Computed values

[PBEsol] MnCrCaP₂ [#119], +1.5% biaxial strain in the (100) plane: c-axis lattice parameter = 10.21 Å, density = 4.630 g cm⁻³, mean nearest-neighbour distance = 2.419 Å, shortest bond length from Ca to its first coordination sphere = 3.011 Å, longest Ca bond length in the first coordination shell = 3.226 Å, strain along the (100) plane normal = -1.092 %
[r2SCAN] GaSnAgF₆ [#143], +3% biaxial strain in the (0001) plane (remark: doubtful: two programs disagree under PBEsol): c-axis lattice parameter = 4.446 Å, mean nearest-neighbour distance = 2.021 Å, longest Ag bond length in the first coordination shell = 2.601 Å
[r²SCAN+D3(BJ)] cinnabar (HgS) [P3221], -3% biaxial strain in the (10-10) plane: c-axis lattice parameter = 9.270 Å, density = 8.264 g cm⁻³, mean nearest-neighbour distance = 2.389 Å, shortest bond length from Hg to its first coordination sphere = 2.385 Å, longest Hg bond length in the first coordination shell = 2.395 Å, strain along the (101̄0) plane normal = 2.896 % [experiment: unstrained HgS (cinnabar, P3121): a = 4.146, c = 9.497 Å; unstrained HgS (α (cinnabar), P3121): density 8.187 g/cm³]
[r2SCAN] TlRb₃Cl₄ [#139], -1.5% biaxial strain in the (100) plane: c-axis lattice parameter = 12.93 Å, density = 3.634 g cm⁻³, mean nearest-neighbour distance = 3.216 Å, shortest bond length from Tl to its first coordination sphere = 3.191 Å, longest Tl bond length in the first coordination shell = 3.295 Å, strain along the (100) plane normal = 0.419 %
[HSE06] GeO2 [P21/c] (remark: doubtful: two programs disagree under PBEsol): c-axis lattice parameter = 10.34 Å
[r2SCAN] Pb₇S₂SeTe₄ [#160] (remark: doubtful): c-axis lattice parameter = 76.56 Å
[r2SCAN] AuNiTi₂ [#99], -1.2% biaxial strain in the (100) plane: c-axis lattice parameter = 5.953 Å, density = 9.752 g cm⁻³, mean nearest-neighbour distance = 2.614 Å, shortest bond length from Ti to its first coordination sphere = 2.526 Å, longest Ti bond length in the first coordination shell = 3.214 Å, strain along the (100) plane normal = 1.527 %
[r²SCAN+rVV10] TiIn₂Cl₆ [#12] (remark: doubtful): c-axis lattice parameter = 6.799 Å
[r2SCAN] Al₂Se₅ [#87], +2% uniaxial strain along [100]: c-axis lattice parameter = 6.379 Å, density = 4.129 g cm⁻³, mean nearest-neighbour distance = 2.452 Å, shortest bond length from Se to its first coordination sphere = 2.415 Å, longest Se bond length in the first coordination shell = 2.688 Å, mean ε_trans = 0.082 %
[r²SCAN+D3(BJ)] rhombohedral Bi₂Te₃ [#166], -1.5% uniaxial strain along [11-20]: c-axis lattice parameter = 31.57 Å, density = 7.646 g cm⁻³, mean nearest-neighbour distance = 3.090 Å, shortest bond length from Bi to its first coordination sphere = 3.051 Å, longest Bi bond length in the first coordination shell = 3.252 Å, mean ε_trans = 0.503 % [experiment: unstrained Bi2Te3 (R-3m): density 7.73 g/cm³ (298 K); unstrained Bi2Te3 (tetradymite-type, R-3m): a = 4.39, c = 30.502 Å]
[r2SCAN] ordered AlP₀.₇₅As₀.₂₅ [#115], +0.8% uniaxial strain along [100]: c-axis lattice parameter = 11.00 Å, density = 2.708 g cm⁻³, mean nearest-neighbour distance = 2.386 Å, shortest bond length from Al to its first coordination sphere = 2.377 Å, longest Al bond length in the first coordination shell = 2.439 Å, mean ε_trans = -0.199 %
[PBEsol] Al₂Sr [#191] (remark: doubtful): c-axis lattice parameter = 4.148 Å
[HSE06+D3] PH₂F₃ [#63]: c-axis lattice parameter = 6.164 Å, density = 2.130 g cm⁻³, mean nearest-neighbour distance = 1.497 Å, shortest bond length from H to its first coordination sphere = 1.382 Å, longest H bond length in the first coordination shell = 1.382 Å
[r2SCAN] La2RuPd [Amm2] (remark: doubtful: two programs disagree under PBEsol): c-axis lattice parameter = 10.29 Å, mean nearest-neighbour distance = 2.667 Å
[r2SCAN] ordered CdS₀.₇₅Se₀.₂₅ [#139], -2% uniaxial strain along [100]: c-axis lattice parameter = 11.08 Å, density = 6.239 g cm⁻³, mean nearest-neighbour distance = 2.701 Å, shortest bond length from Cd to its first coordination sphere = 2.696 Å, longest Cd bond length in the first coordination shell = 2.845 Å, mean ε_trans = 0.603 %
[r2SCAN] HfBa₂O₄ [#139]: c-axis lattice parameter = 13.48 Å, density = 7.390 g cm⁻³, mean nearest-neighbour distance = 2.247 Å, avg. distance from Hf to its 6 NNs = 2.083 Å
[r2SCAN] In₃O₂ [#166] (remark: doubtful: two programs disagree under PBEsol): c-axis lattice parameter = 28.89 Å
[HSE06] chalcopyrite GaCuSe₂ [#122], +0.5% biaxial strain in the (100) plane: c-axis lattice parameter = 11.17 Å, density = 5.430 g cm⁻³, mean nearest-neighbour distance = 2.434 Å, shortest bond length from Ga to its first coordination sphere = 2.432 Å, longest Ga bond length in the first coordination shell = 2.432 Å, strain along the (100) plane normal = -0.578 % [experiment: unstrained GaCuSe2 (chalcopyrite, I-42d): a = 5.614, c = 11.022 Å (X-ray diffraction), density 5.56 g/cm³]
[r2SCAN] HgCs₂Br₃Cl [#8] (remark: doubtful: two programs disagree under PBEsol): c-axis lattice parameter = 8.172 Å
[r²SCAN+D3(BJ)] ThK₂Br₆ [#162], -1% uniaxial strain along [11-20]: c-axis lattice parameter = 6.401 Å, density = 3.673 g cm⁻³, mean nearest-neighbour distance = 2.942 Å, shortest bond length from K to its first coordination sphere = 3.260 Å, longest K bond length in the first coordination shell = 3.271 Å, mean ε_trans = 0.324 %
[r²SCAN+D3(BJ)] rhombohedral InSe, -1.6% uniaxial strain along [11-20]: c-axis lattice parameter = 25.42 Å, density = 5.481 g cm⁻³, mean nearest-neighbour distance = 2.637 Å, shortest bond length from In to its first coordination sphere = 2.637 Å, longest In bond length in the first coordination shell = 2.785 Å, mean ε_trans = 0.446 % [experiment: unstrained InSe (rhombohedral, R3m): density 5.59 g/cm³; unstrained InSe (γ-3R, R3m): a = 4, c = 24.946 Å (single crystal)]
[r2SCAN] ZrTl₂Cl₄IBr [#8] (remark: doubtful: two programs disagree under PBEsol): c-axis lattice parameter = 7.340 Å
[r2SCAN] RhTi₂ [#139], -1% biaxial strain in the (100) plane: c-axis lattice parameter = 9.708 Å, density = 7.323 g cm⁻³, mean nearest-neighbour distance = 2.666 Å, shortest bond length from Rh to its first coordination sphere = 2.666 Å, longest Rh bond length in the first coordination shell = 2.666 Å, strain along the (100) plane normal = 0.777 % [experiment: unstrained RhTi2 (MoSi2 type, I4/mmm): a = 3.078, c = 9.882 Å; unstrained RhTi2 (phase not stated): density 6.76 g/cm³]
[PBEsol] ilmenite-type ZnGeO₃ [#148] (remark: doubtful): c-axis lattice parameter = 13.85 Å [experiment: a = 4.957, c = 13.86 Å (ilmenite type, high-pressure phase)]